DFT results

| compound | space group | case | theory | remark | substitution energy [eV] |
|---|---|---|---|---|---|
| rhombohedral Ca4Ag2InGa | R-3m, rhombohedral | point defect Si_Ga, substituted fraction x = 1/4 | r2SCAN | - | -0.08 |
| pyrite-type GeN2 | Pa-3, cubic | point defect Sn_Ge, substituted fraction x = 1/8 | PBEsol | - | 1.19 |
| AlB2-type titanium diboride | P6/mmm, hexagonal | point defect Bi_Ti, substituted fraction x = 1/8 | LAK | doubtful: it includes the strain energy of another functional's geometry | 10.92 |
| cubic MnNi7 | Fm-3m, cubic | point defect Ti_Mn, substituted fraction x = 1/4 | r2SCAN | - | -0.49 |
| monoclinic Sr2Ca3LaTe6 | C2/m, monoclinic | point defect K_Sr, substituted fraction x = 1/6 | HSE06 | - | 0.64 |
| triclinic SnSi6C4Ge3 | P1, triclinic | point defect In_Si (site 1 of 6), substituted fraction x = 1/18 | HSE06 | - | -1.18 |
| tetragonal Zr4RhCo | I422, tetragonal | point defect Sc_Zr, substituted fraction x = 1/16 | PET-MAD-S 1.6 (machine-learned potential) | - | -0.11 |
| orthorhombic zirconium monogermanide | Pnma, orthorhombic | point defect As_Ge, substituted fraction x = 1/16 | PET-OMat-S (machine-learned potential) | - | -0.05 |
| tetragonal TaW | P4/nmm, tetragonal | point defect Nb_Ta, substituted fraction x = 1/16 | PBEsol | - | 0.06 |
| Y2ScAg | P4/mmm | Ta substituting for Sc, 1 in 8 | MACE-MPA-0 (machine-learned potential) | - | 0.74 |
| AlB2-type yttrium diboride | - | point defect F_B, substituted fraction x = 1/36 | r²SCAN+SOC | - | -1.30 |
| cubic Ti3Zn3N | Fd-3m, cubic | point defect Zr_Ti, substituted fraction x = 1/12 | PBEsol | - | 0.12 |